crystal & space group & system & lab value & theory & remark & result \\
\hline
ordered Sn0.5Ge0.5Se & - & two-dimensional crystal & - & rev-vdW-DF2 & - & calculated energy gap 0.8 eV \\
I2P2RuW & P-6m2, hexagonal & - & - & rev-vdW-DF2 & - & D_calc 8.132 g/cc; nearest-neighbor distance averaged over all atoms 2.600 Å; a-axis length 3.384 Å; length of lattice vector c 12.37 Å; mean Ru-site bond distance (CN = 6) 2.383 Å \\
L12 MgAg3 & Pm-3m & +0.5% biaxial strain in the (001) plane & - & DFT-PBEsol & - & electronic density of states near the Fermi level (within about 0.2 eV) 0.285 states/eV per atom; mean Fermi speed 12.56 10⁵ m/s; strain energy 0.374 meV atom⁻¹; mean biaxial stress (tension positive) 0.620 GPa \\
GaO3Sc & R32, rhombohedral & -1.2% biaxial strain in the (0001) plane & - & SevenNet-l3i5 (machine-learned potential) & - & cell volume per atom 11 A^3/atom \\
GePbCSn & P3m1 & - & - & DFT (LDA) & - & cell volume per atom 22 A^3/atom \\
sodium indium double tungstate & P2/c, monoclinic & P2/c order with 100% unlike pairs & - & DFT (r2SCAN) & - & formation energy per atom -2.3 eV/atom \\
As2Te3 & - & sheet, +4.8% biaxial strain in its plane & - & DFT (r2SCAN) & - & nearest-neighbor distance averaged over all atoms 2.697 Å; out-of-plane distance between the outermost atoms 5.811 Å; smallest first-neighbour distance of arsenic 2.595 Å; largest As–ligand distance in the first coordination shell 2.998 Å \\
TiSiC2 & P63mc & - & - & DFT-PBE & doubtful & static k value 19 \\
Cr3NaN & P-4m2 & - & - & HSE03 & - & net magnetization 0.0 Bohr magnetons per atom \\
BGaP2 & R3m, rhombohedral & - & - & MACE-MPA-0 (machine-learned potential) & - & minimum optical phonon frequency ω_min at the Γ point (imaginary modes negative) 118.4 1/cm \\
LaCo2NiIn6 & Pmmn & - & - & DFT-PBE & - & net magnetization 0.2 Bohr magnetons per atom \\
Co2PdSi6 & Immm, orthorhombic & - & - & RPBE & - & electronic density of states near the Fermi level (within about 0.2 eV) 0.279 states/eV per atom \\
rock-salt SrSe & Fm-3m & at 2 GPa & SrSe (NaCl type, Fm-3m) at ambient pressure: band gap 3.81 eV (single crystal, 2 K, indirect, X conduction band to Gamma valence band) & HSE06@PBE & - & calculated energy gap 3.1 eV \\
Nb2NiRuSi2 & R-3m, rhombohedral & - & - & DFT-PBE & doubtful & electronic density of states near the Fermi level (within about 0.2 eV) 0.291 states/eV per atom \\
SnSi5Ge6 & P3m1 & +3% biaxial strain in the (0001) plane, other dimensions held & - & SevenNet-l3i5 (machine-learned potential) & - & strain energy 19.62 meV atom⁻¹; mean biaxial stress (tension positive) 4.197 GPa \\
BaFe2HfO6 & R32, rhombohedral & - & - & DFT-PBE & not the ground state & formation energy per atom -2.0 eV/atom \\